Simulation summary

wurtzite AlN (P63mc), O on N's site next to Sc on Al's site, charge 0, spin 1/2, about C1 symmetry, nucleus: Al with 3 N at 1.89 to 1.92 Å and 1 O at 1.96 Å, 2.94 Å from the atom with the most spin by HSE06 (remark: the isotropic part lacks core polarization) => principal ²⁷Al hyperfine coupling of smallest magnitude 93.1 MHz, aluminum-27 A-tensor principal value ranked second by magnitude 93.1 MHz, ²⁷Al principal hyperfine constant A_ii (largest in magnitude) 138 MHz